Simulation summary

When BaPt2S4 in P21/m is calculated with r2SCAN + spin-orbit coupling (remark: The undoped crystal's own electrons and holes change the coefficient by 10 μV/K or more up to 10¹⁸ per cm³ at 900 K, and the second set's often at heavier doping and lower temperature too. Those values hang on the gap, and on giving electrons and holes the same relaxation time. r2SCAN usually makes a gap too narrow. HSE06 gives these bands a gap of 2.12 eV), the conductivity-to-relaxation-time ratio (undoped, most conductive direction, 900 K) is 0.0036 ×10¹⁸ per Ω m s, the second-highest principal conductivity over scattering time at 900 K without doping is 0.0018 ×10¹⁸ per Ω m s and the undoped conductivity-to-relaxation-time ratio in the third most conductive principal direction at 900 K is 0.0013 ×10¹⁸ per Ω m s.